GGA-PBE predicts that pyrochlore Bi2Sn2O7 (space group Fd-3m) (-2% uniaxial strain along [001]) has a calculated energy gap of 2.67 eV. Measurements on unstrained Bi2Sn2O7 (phase not stated) find an optical gap of 2.75 eV (Tauc plot, hydrothermal powder, UV-vis diffuse reflectance).
GGA-PBEsol predicts that Hf₂YZr (space group Pmm2, orthorhombic) (+2.4% [001] uniaxial strain) has an a-axis length of 3.231 Å, a unit-cell edge length b of 5.098 Å, a unit-cell edge length c of 5.802 Å, a ρ of 9.334 g/cm^3, a nearest-neighbor distance averaged over all atoms of 3.145 Å and a shortest bond length from Hf to its first coordination sphere of 3.105 Å.
GGA-PBEsol gives α-quartz SiO2 (space group P3221) (at 8 GPa) a volume strain εV of -14.96 %.
GGA-PBEsol predicts that Li₃Pd (space group Pm3̄m, cubic) has a lowest zone-centre optic mode frequency (negative when imaginary) of 215.1 cm-1.
DFT-LDA gives Os (space group P6₃/mmc, hexagonal) (remark: without LO-TO splitting) a top zone-centre optical mode of 229 cm-1.
GGA-PBEsol predicts that Cl₆Cs₂CuSc (space group P3̄m1, trigonal) (remark: without LO-TO splitting) has a top zone-centre optical mode of 303 cm-1.
rSCAN predicts that Nb₂O₉Pb₃Zr (space group P4/mmm, tetragonal) has a DOS near EF (about ±0.4 eV) of 0.293 states/eV per atom.
r²SCAN predicts that ordered NiSn₀.₇₅Si₀.₂₅ (space group Pm, monoclinic) ((010) plane strained biaxially by +1.5%) has a DOS near EF (about ±0.2 eV) of 0.314 states/eV per atom, a strain energy of 2.434 meV/atom and a mean biaxial stress (tension positive) of 1.021 GPa.
r²SCAN gives a two-dimensional crystal of BrOV (biaxially strained in plane by +4%) a maximum site-projected spin moment of 1.573 Bohr magnetons, a strain energy of 31.99 meV/atom and a mean normal membrane stress (tension positive) of 5.632 N/m.
revTPSS predicts that AsLi₂O₆Ta (space group R3̄, rhombohedral) has a conduction-band effective mass of 0.67 m0.
GGA-PBEsol predicts that GeSi₇Sn₄ (space group Cm, monoclinic) (-2% [010] uniaxial strain) has a V/N of 24.4 Å³ per atom.
GGA-PBEsol gives ordered Sn₀.₁Si₀.₉ (space group I4̄, tetragonal) a calculated smallest direct gap of 1.093 eV.